a-InGaZnO (In:Ga:Zn = 3:2:1), O atom (bonded to 3 In at 2.08 to 2.10 Å), quenched, defect-free, sample ID 5 by r2SCAN with semicore states (remark: such values missed their lab check; a learned potential made the glass) -> ¹⁷O C_Q 4.70 MHz
amorphous indium-gallium oxide (2:1 In:Ga), O atom (neighbours In at 2.08 Å (which has 5 O), In at 2.09 Å (5 O), In at 2.24 Å (6 O); 2.63 Å from the defect) at an O vacancy (charge +2; the missing O was bonded to 2 In and 1 Ga; nearest metals Ga at 2.1 Å, In at 2.3 Å, In at 2.4 Å, In at 3.4 Å and In at 3.6 Å) by r2SCAN meta-GGA (remark: such values missed their lab check; a learned potential made the glass) -> ¹⁷O C_Q 5.07 MHz, EFG tensor asymmetry 0.68
amorphous indium-gallium oxide (1:5 In:Ga), O atom (bonded to 1 In and 2 Ga at 1.85 to 2.14 Å), quenched, defect-free, sample ID 3 by LAK on r2SCAN geometries (remark: such values missed their lab check; a learned potential made the glass) -> ¹⁷O C_Q 5.08 MHz
amorphous In-Ga-Zn oxide (In:Ga:Zn = 2:1:3), O atom (bonded to 3 In; 3.62 Å from the defect) at interstitial H (charge +1; as a hydroxyl; nearest metals In at 2.5 Å, In at 2.6 Å, Ga at 2.6 Å, Zn at 2.7 Å and In at 2.7 Å) by r2SCAN meta-GGA (remark: such values missed their lab check; a learned potential made the glass) -> ¹⁷O C_Q 5.36 MHz, EFG tensor asymmetry 0.60